Simulation summary

r2SCAN+rVV10 predicts that monoclinic ZrO₂, space group P21/c, with Sn substituted on 6.25% of the cation sublattice (clamped to the polar phase's (111) plane at 0% biaxial strain, in its own lowest orientation, one quasi-random Zr30Sn2O64 cell) (remark: the monoclinic phase is strongly distorted) has an effective coordination number of Sn of 5.9, a mean Sn bond length of 2.072 Å, an effective coordination number of Zr of 6.2, a mean Zr bond length of 2.129 Å, an effective coordination number of O of 3.2 and a mean O bond length of 2.129 Å.